## Nb monomer on Nb(100)
RPBE results
remark: the same calculation in r2SCAN+rVV10 missed its lab check on barriers
minimum activation energy for surface diffusion by hopping: 0.847 eV